Calculated properties

A dilute As impurity in MnCo<sub>4</sub>Ge<sub>6</sub> (space group I-42m, no. 121) was studied in r²SCAN, where its enthalpy of dissolution per As atom equals 0.13 eV, its dissolution energy of arsenic at saturation equals 0.44 eV, its As solute misfit volume ΔV equals 0.8 Å^3 and its solution enthalpy difference (at saturation minus from the element) equals 0.31 eV.